Simulation summary

a BaNi₃Ga₂(001) slab [P1̄] (13.9 Å film) was studied in r²SCAN, where its near-Fermi-level density of states (DOS, window half-width ≈ 0.2 eV) equals 0.690 states/eV per atom.
ordered Hf₀.₅Zr₀.₅Ge [Pmc2₁] was studied in rev-vdW-DF2, where its near-Fermi-level density of states (DOS, window half-width ≈ 0.2 eV) equals 0.214 states/eV per atom.